Computed values

the silver cobalt manganese selenide AgCo4MnSe8 (F-43m) was studied in sX-LDA, where its calculated band gap equals 0.00 eV.